First-principles data

formula  system  functional  remark  segregation energy, E_seg = E(segregated) − E(most stable site in bulk Rh) [eV]
interstitial O impurity at an asymmetric Σ27 grain boundary in fcc Rh, (1 -4 1)/(-11 -4 5), misorientation 35.4°  site ranked 132 of 146 by stability with a machine-learned interatomic potential (1 = most stable), 1.09 solute atoms/nm²  RPBE  not checked against measurements  -0.10